Calculated properties

Ga7P2As3Sb2 (space group R3m) / LC-ωPBE / calculated largest gap near EF 5.266 eV / calculated ε(lowest unoccupied) − ε(highest occupied) 5.266 eV